DFT results

DFT (r2SCAN) predicts that Ti3W2ReSi12 (P6_422, No. 181) has a magnetic moment of 0.00 μB/atom.
DFT (r2SCAN) predicts that Sr2CaGa8 (100) (Immm, No. 71) has a surface energy of 0.87 J/m2.
DFT (r2SCAN) gives Cu3Ge (P6_3/mmc, No. 194) a density of 8.24 g/cm³, an energy above competing phases of 92 meV/atom, a cohesive energy of 3.80 eV/atom and a states at Fermi level of 0.27 per eV per atom.
derived from Boltzmann transport at a constant relaxation time (r2SCAN's bands fitted to HSE06's, with spin-orbit coupling), and from Boltzmann transport with scattering in proportion to the density of states (r2SCAN's bands fitted to HSE06's, with spin-orbit coupling) gives CdPo (F-43m, No. 216) a Seebeck coefficient without doping at 300 K on which both models agree of -61 μV/K.
DFT (r2SCAN) predicts that CuGaSi2As4 (I-4, No. 82) (temperature: 300) has a lattice thermal conductivity along c at 300 K by the Boltzmann equation in r2SCAN of 25.97 W/(m K).
DFT (r2SCAN) predicts that AlHfBO5 (P-1, No. 2) has a density of 6.82 g/cm³ and a cohesive energy of 7.00 eV/atom.
DFT (r2SCAN) predicts that Cu4Ge3O8 (R-3m, No. 166) has a density of 6.11 g/cm³, an energy above competing phases of 114 meV/atom and a cohesive energy of 4.51 eV/atom.
hybrid DFT (HSE06) gives HfW2O8 (C2/c, No. 15) a formation energy of -2.51 eV/atom.
DFT (r2SCAN) predicts that YHf2N (P63/mmc) has a formation energy of -0.83 eV/atom.
DFT (r2SCAN) gives ZnAl2GeN4 (I-4, No. 82) a density of 4.75 g/cm³, an energy above competing phases of 22 meV/atom and a cohesive energy of 4.92 eV/atom.
hybrid DFT (HSE06) predicts that Li3AgPb2Te4 (P3m1) has a calculated band gap of 1.72 eV.
r2SCAN+rVV10 gives chalcopyrite BeSiN2 a magnetic moment of 0.00 μB/atom.
hybrid DFT (HSE06) gives ZrNb2WO4(AsO4)4 (Pm, No. 6) a complexity factor of the holes in HSE06 of 1.9, a hole mass in HSE06, in the lightest direction of 0.94 mₑ, a least vertical distance from the holes' band to the next, near its edge, in HSE06 of 0.15 eV, an assured complexity factor of the holes in HSE06 of 1.7 and an assured density-of-states mass of the holes in HSE06 of 3.20 mₑ.
linear response in r2SCAN gives LaRuRh2Si2 (Imma) (spin-orbit: if heavy) an electron-phonon coupling λ in r2SCAN, with any correction for spin-orbit coupling of 0.42.
r2SCAN+U predicts that Lu3BiMo2O12 (100) (P2_1/c, No. 14) has an ionization potential of 6.66 eV.
DFT (LDA) predicts that TiCu3Au (Cm, No. 8) has a calculated band gap of 0.00 eV.
Eliashberg theory (on r2SCAN's linear response, with PBEsol's spin-orbit correction) predicts that PtRhTe3 (P63mc) (spin-orbit: if heavy) has a superconducting temperature by isotropic Eliashberg theory in r2SCAN, with any correction for spin-orbit coupling of 0.3 K, a superconducting temperature by anisotropic Eliashberg theory in r2SCAN, with any correction for spin-orbit coupling of 0.4 K, an electron-phonon coupling λ in r2SCAN, with any correction for spin-orbit coupling of 0.44, a logarithmic mean energy of the phonons that couple in r2SCAN, with any correction for spin-orbit coupling of 10.1 meV, a Sommerfeld coefficient γ in r2SCAN, with any correction for spin-orbit coupling of 7.41 mJ/(mol K²) and a London penetration depth without defects in r2SCAN, with any correction for spin-orbit coupling of 72 nm.
DFT (r2SCAN) gives Dy14MgZrSe6S18 (C2, No. 5) (remark: 4f moments left out) a magnetic moment of 0.00 μB/atom.
DFT (r2SCAN) predicts that CaDy2Ta2WN6 (Cmcm, No. 63) has a density of 11.70 g/cm³ and an energy above competing phases of 37 meV/atom.
HSE06, with r2SCAN's spin-orbit correction predicts that BiSbSe3 (Pnma) has a calculated band gap in the photodiode of 0.90 eV.
DFT (r2SCAN) predicts that MoTc2C2 (P6_3/mmc, No. 194) has a formation energy of -0.09 eV/atom.
DFT (r2SCAN) predicts that NiAlO2 (C2/m) has a density of 5.00 g/cm³, an energy above competing phases of 131 meV/atom and a cohesive energy of 5.72 eV/atom.
DFT-PBEsol gives Hf2ReB2 (P4/mbm, No. 127) a density of 14.72 g/cm³, an energy above competing phases of -20 meV/atom and a states at Fermi level of 0.22 per eV per atom.
strained cells' stresses (r2SCAN) gives shandite Co3InSnS2 a longitudinal modulus, as AMSET was given it of 210 GPa.